Simulation summary

wurtzite InN (space group No. 186), Sn_{In}, net charge +1 e / GGA-PBEsol (remark: the host's gap nearly or wholly closes in this functional) / smallest eigenvalue of the on-site force-constant matrix of Sn 19.0 eV/Å² / on-site IFC of Sn (intermediate axis) 19.8 eV/Å² / largest eigenvalue of the on-site force-constant matrix of Sn 19.8 eV/Å²
the product complex of the gas-phase reaction H2O + Si(OCH3)(OSiH3)3 → Si(OH)(OSiH3)3 + CH3OH, singlet; second reactant: a molecular model of a methoxy group; surface modeled: silica / ωB97M-V//ωB97X-D3(BJ) (remark: not checked against measurements) / enthalpy relative to the separated reactants at 298 K -24.6 kJ/mol